Computed values

orthorhombic Ag2CoCs2MgS4 (C222, #21) | PBEsol | net magnetic moment μ: 0.30 μ_B/atom
tetragonal CuGaMg2Se4 (I-4, #82), at a pressure of 2 GPa | MS-B86bl | calculated electronic band gap: 1.40 eV
trigonal Ni2Se6Te (P-31m, #162) | PBEsol+DMFT | max. long-lived d moment (PM state): 0.162 μB | max. d-shell μ_inst: 1.089 μB | mass enhancement m*/m: 1.195
orthorhombic Ba2HfOS3 (Immm, #71), (001)-plane biaxial strain: +1% | evGW0@r²SCAN | calculated electronic band gap: 3.27 eV
tetragonal BaPtSi3 (I4mm, #107), (001)-plane biaxial strain: -4.5% | r2SCAN | mean atomic volume: 18.7 Å^3/atom
orthorhombic Al6Co5 (Immm, #71), uniaxial [100] strain of +1.6% | PBEsol | mean atomic volume: 12.2 Å^3/atom
orthorhombic ordered ZnGa0.5Al0.5 (Pmma, #51) | r2SCAN | formation energy: 0.06 eV/atom
rhombohedral Cl3PbRb (R-3c, #167), constrained to the RbPbBr3 lattice | r²SCAN+SOC | me*: 0.34 m0
rhombohedral Co2FeNi2 (R3m, #160), (0001)-plane biaxial strain: -0.75% | PBEsol | length of lattice vector a: 2.432 angstrom | lattice parameter c: 30.49 angstrom | crystallographic density Dx: 9.288 g cm⁻³ | average nearest-neighbor distance ⟨dNN⟩: 2.432 angstrom | min. Fe–1NN distance: 2.432 angstrom | longest Fe bond length in the first coordination shell: 2.496 angstrom
tetragonal Al4In2LuY (P4/mmm, #123) | r2SCAN | D(E) averaged from about 0.2 eV below to about 0.2 eV above EF: 0.359 states/eV per atom | GH: 58.34 GPa | VRH Young's modulus: 138.7 GPa | elastic tensor component C11: 152.2 GPa | elastic tensor component C12: 40.37 GPa | elastic tensor component C13: 33.35 GPa
CdSnO2 (Pmn21), -0.75% uniaxial strain along [010] | rev-vdW-DF2 | strain energy: 0.191 meV atom⁻¹ | stress along the uniaxial loading direction (positive for tension): -0.292 GPa
Nb2CoSb (P21/m) | PET-OMat-S (machine-learned potential) | mean atomic volume: 17.7 Å^3/atom
L10 RhTi | r2SCAN | D(E) averaged from about 0.2 eV below to about 0.2 eV above EF: 1.151 states/eV per atom | average vF: 3.662 10⁵ m/s | GH: 53.29 GPa | VRH Young's modulus: 147.1 GPa | elastic tensor component C11: 299.0 GPa | elastic tensor component C12: 142.5 GPa
cubic Ba3BiO (Pm-3m, #221), (111)-plane biaxial strain: +2% | r2SCAN | D(E) averaged from about 0.2 eV below to about 0.2 eV above EF: 0.538 states/eV per atom | strain energy: 5.407 meV atom⁻¹ | mean in-plane stress (negative in compression): 1.424 GPa
orthorhombic BaGa4O7 (Pmn2_1, #31) | SevenNet-l3i5 (machine-learned potential) | lowest zone-center optical phonon frequency (negative if imaginary): 45.90 1/cm
hexagonal CuSnU (P6_3/mmc, #194), (0001) in-plane biaxial strain of +3%, no out-of-plane cell relaxation | PBEsol+SOC | D(E) averaged from about 0.2 eV below to about 0.2 eV above EF: 1.584 states/eV per atom | maximum local spin moment: 2.251 μB | maximum on-site orbital magnetic moment (absolute value): 1.230 μB